Calculated properties

With PBE, we obtain for CsNaTa2O6 (cesium sodium tantalum oxide) (P4/mmm) a D_calc of 7.618 g/cm3, an average nearest-neighbor distance of 2.176 Å, a lattice parameter a of 4.062 Å, a c-axis lattice parameter of 8.110 Å and an average nearest-neighbor distance at the 12-coordinate Cs site of 2.934 Å.